Simulation summary

GaWCN (P3m1)
functional: r2SCAN meta-GGA
average DOS within approximately ±0.2 eV of the Fermi level: 0.225 states/eV per atom
Fermi-surface average of v_F: 4.668 10⁵ m/s
Drude plasma energy ħω_p averaged over directions: 3.383 eV
ħω_p,ab: 3.264 eV
unscreened plasma frequency along c: 3.611 eV
direction-averaged ρλ: 22.36 10⁻¹⁶ Ω m²

ordered Sn0.8Ge0.2Te (R-3m, rhombohedral)
functional: GAM
remark: doubtful
average electron effective mass: 0.14 m_e

Be2CdZnTe4 (P3m1)
functional: DD-r2SCANH+SOC
calculated bandgap: 2.14 eV

InPSZn (R3m, rhombohedral)
functional: GGA-PBEsol
remark: doubtful
mean electronic dielectric constant ε_∞: 8.501
average lattice thermal conductivity at 300 K: 16.48 W/(m·K)
lattice thermal conductivity κ_⊥ (normal to c) at 300 K: 15.30 W/(m·K)
κ_L along the c axis at 300 K: 18.84 W/(m·K)
isotopically pure lattice thermal conductivity κ_pure at 300 K, averaged over x, y and z: 16.75 W/(m·K)
orientationally averaged refractive index in the long-wavelength limit: 2.916